compound & case & method & remark & lowest unoccupied orbital energy ε$_{LUMO}$ of the slab relative to E$_{vac}$ (post-step, any volatile product removed) [eV] \\
\hline
Si(100)-(2×1):H with one H per dimer atom & etch step (*Si)2(*SiH)SiH + NF2(g) → (*Si)2(*SiH)Si• + NHF2(g) (NF2• taking H), simulation cell of 1.18 nm² & r2SCAN+rVV10 & its k-points omit Γ, so the gap may be too wide & -3.97 \\